* Ba5Ga5Sn (P-6m2), substitutional Hg impurity at the Ga site (Hg_Ga) (3-fold site), 1 out of 20: rev-vdW-DF2 (remark: doubtful: it includes the strain energy of another functional's geometry) substitution energy E_sub 0.06 eV
* Ta4NbV3C8 (Pmm2), neutral Ta monovacancy (v_Ta) (site 2 of 3), 32-atom host supercell: r2SCAN+SOC N(E) within ~0.4 eV of EF 0.337 states/eV per atom
* alpha′-CoFe, substitutional Au impurity at the Fe site (Au_Fe), 1 out of 16: MACE-MPA-0 (machine-learned potential) substitution energy E_sub 1.12 eV
* Ag2In (P-62m): DFT-HSE06 (remark: doubtful: the k-mesh, or the interpolation on it, may be too coarse) N(E) within ~0.4 eV of EF 0.266 states/eV per atom
* Ir4PbGe3 (Pm): DFT-PBEsol cell volume per atom 16.9 Å³/atom
* Tl2ZnSnSe4 (I-42m), (100) surface plane, film thickness 4.0 Å: PET-OMat-S (machine-learned potential) specific surface energy 0.15 J/m²
* Tl2CuNiF6 (P4/mmm), neutral Tl vacancy, 30-atom cell: DFT-r2SCAN (remark: not the ground state) average outward relaxation of the first-neighbor shell around the defect 0.021 Å, largest displacement magnitude among host-lattice atoms 0.096 Å
* Ba6O5F (C2/m), Se substituting for O (site 2 of 3), 1 in 15: DFT-HSE06 N(E) within ~0.4 eV of EF 0.180 states/eV per atom
* Ti4SnBiN2 (P-6m2): AM05 (remark: doubtful: it includes the strain energy of another functional's geometry) formation energy per atom -1.16 eV atom⁻¹
* NbMo3As6 (Cm), neutral Mo monovacancy (V_Mo) (next to 6 As, 3 Mo and 2 Nb), 30-atom host supercell: TM N(E) within ~0.4 eV of EF 0.437 states/eV per atom
* SrCaY4O8 (F-43m): DFT-r2SCAN compression modulus 118 GPa
* hafnium trisulfide (HfS3), 2D slab: DFT-PBEsol electron affinity 4.93 eV
* Ga2GeS (I-42d), substitutional As impurity at the Ge site (As_Ge), 1 out of 8: DFT-HSE06 calculated largest eigenvalue gap in the neighborhood of the Fermi level 1.366 eV, calculated HOMO-LUMO gap 0.000 eV
* HfTi4C5 (I4/mmm): DFT-r2SCAN N(E) within ~0.4 eV of EF 0.140 states/eV per atom
* Cd4Hg2S3Se3 (Pmm2), substitutional In impurity at the Cd site (In_Cd) (site 4 of 4), 1 out of 8: DFT-r2SCAN a 4.277 Å, lattice constant b 4.292 Å, length of lattice vector c 18.10 Å, ⟨d⟩ from the doped site to its 4 NNs 2.529 Å, lattice volume change on a per-atom basis 1.487 %
* HfPd14Al (P4/mmm), neutral Pd monovacancy (V_Pd) (site 3 of 5), 32-atom simulation cell, with respect to the elemental phases: DFT-PBEsol ΔEf 1.77 eV
* HgTlInPbBr4 (Cm): MS2 directionally averaged hole effective mass (harmonic mean) 0.617 m₀
* MgCd5S2Te4 (P1), substitutional Hg impurity at the Cd site (Hg_Cd) (site 4 of 5), 1 out of 10: DFT-HSE06 calculated largest eigenvalue gap in the neighborhood of the Fermi level 1.113 eV, calculated HOMO-LUMO gap 1.113 eV
* La3IrNi2Sn3 (P-62m), (10-10) surface plane, film thickness 6.4 Å: r2SCAN+rVV10 specific surface energy 1.35 J/m²
* V2W3C2N3 (P3m1), substitutional B impurity at the N site (B_N) (next to 6 W), 1 out of 12: DFT-HSE06 N(E) within ~0.4 eV of EF 0.102 states/eV per atom
* CsMgTlF4 (I4mm), neutral F monovacancy (V_F) (2-fold site), 35-atom simulation cell, with respect to the elemental phases: vdW-DF2 ΔEf 5.78 eV
* K2TlVSe4 (I-42m): DFT-HSE06 a 8.016 Å, length of lattice vector c 7.797 Å, crystal density 4.305 g/cm3, mean nearest-neighbor separation 2.637 Å, smallest interatomic separation 2.273 Å
* Zr2Co2Sn (Cmmm): MACE-MPA-0 (machine-learned potential) cell volume per atom 17.8 Å³/atom
* CaLaZnIn, (110)-oriented film, approximately 8 Å thick, with Eu on the outermost Ca sites: DFT-r2SCAN net magnetic moment μ 1.22 μB per atom